{"formula": "ordered In0.75Ga0.25Se", "sg": "R3m, #160", "xc": "LDA", "calculated minimum direct band gap [eV]": 0.215}